[r2SCAN] RuSi (Pm-3m, No. 221), He interstitial migration, at the highest-energy saddle point for 3D diffusion, He coordinated by 2 Ru and 3 Si: lower vibrational energy ħω of He perpendicular to the migration path (host atoms fixed) = 70 meV, higher vibrational energy ħω of He perpendicular to the migration path (host atoms fixed) = 87 meV